Computed values

- Au, point defect Ag(Au), 1-in-27 replacement: PBE (remark: doubtful: it includes the strain energy of another functional's geometry) ΔE_sub -0.16 eV